Co₄NiSi₁₀ (space group C2/m), -3.6% [010] uniaxial strain, lateral dimensions fixed by GGA-PBE -> density of states within about 0.4 eV of the Fermi level 0.276 states/eV per atom, energy relative to the unstrained cell 15.59 meV/atom, uniaxial stress, positive in tension -11.00 GPa